First-principles data

When the (100) surface of SrTaIr2Al (I-4m2) (4.2 Å film) is calculated with DFT (PBEsol), the average DOS within approximately ±0.2 eV of the Fermi level is 0.790 states/eV per atom.
We ran optPBE-vdW on the (110) surface of RhNi3Si2 (Pmc21) (9.6 Å film) and found that its average DOS within approximately ±0.2 eV of the Fermi level is 0.547 states/eV per atom.
When CuIr2Nb(1 0 0) (I4/mmm, tetragonal) (7.9 Å film) is calculated with r2SCAN meta-GGA, the average DOS within approximately ±0.2 eV of the Fermi level is 0.820 states/eV per atom.
When the (101) surface of SrGa6 (P4/nbm) (11.9 Å film) is calculated with HISS, the average DOS within approximately ±0.2 eV of the Fermi level is 0.263 states/eV per atom.
When CuNi2Co2(10-10) (P-3m1, trigonal) (6.4 Å film) is calculated with r2SCAN meta-GGA, the average DOS within approximately ±0.2 eV of the Fermi level is 0.994 states/eV per atom, the degree of spin polarisation around EF is -69.65 % and the highest spin magnetic moment among all atomic sites is 2.067 μB.
We ran HSE06 hybrid DFT on Zn2AgPd8(1 0 0) (C2/m, monoclinic) (6.5 Å film) (remark: doubtful: the average over energy may be far from the value at the Fermi level itself, and can even change the other way) and found that its average DOS within approximately ±0.2 eV of the Fermi level is 0.425 states/eV per atom.
We ran HSE12 on NiCo3Mn4(1 0 0) (I4/mmm, tetragonal) (10.0 Å film) (remark: doubtful: the cells may be in different spin or electronic states, so their differences needn't come from the stated change) and found that its average DOS within approximately ±0.2 eV of the Fermi level is 0.149 states/eV per atom and its degree of spin polarisation around EF is 24.79 %.
We ran HSE06 hybrid DFT on Rh8V(1 0 0) (I4/mmm, tetragonal) (8.0 Å film) and found that its average DOS within approximately ±0.2 eV of the Fermi level is 0.776 states/eV per atom.
When Rh4Sc4Y5(1 0 1) (I4/m, tetragonal) (11.8 Å film) is calculated with r2SCAN+rVV10+SOC, the average DOS within approximately ±0.2 eV of the Fermi level is 0.816 states/eV per atom.
When the (100) surface of MnPd2Ga (I4/mmm) (5.9 Å film) is calculated with HSE06 hybrid DFT, the average DOS within approximately ±0.2 eV of the Fermi level is 0.386 states/eV per atom, the degree of spin polarisation around EF is -10.82 % and the highest spin magnetic moment among all atomic sites is 4.614 μB.
We ran HSE06 hybrid DFT on PdCoZr4(1 0 1) (P4/mcc, tetragonal) (8.2 Å film) and found that its average DOS within approximately ±0.2 eV of the Fermi level is 0.709 states/eV per atom.
We ran HSE06 hybrid DFT on Cu4Zr3Sc (P4/mmm, tetragonal) and found that its average DOS within approximately ±0.2 eV of the Fermi level is 0.875 states/eV per atom.